PET-OMat-S (machine-learned potential) run on Mo4NbN4 (space group I4/m) finished: E_form = -0.45 eV per atom